Calculated properties

non-crystalline SiO2 with 4.1 surface OH groups per square nanometer, reaction O-[C3H9Si]* + Si2Cl6 → O-Si(SiCl3)Cl2* + [C3H9Si]Cl at a full inhibitor layer of (dimethylamino)trimethylsilane (bound by SiMe3(NMe2) + H* → SiC3H9* + C2H7N; 2.8 per nm²), less one molecule per cell,, slab cell with a surface area of 1.45 nm²; r²SCAN+rVV10 (remark: one patch of a glass that a learned potential made; the slab has a lower form); net Bader charge of the reacting O atom at the TS: -1.64 e; net Bader charge of the reacting Cl atom at the TS: -0.76 e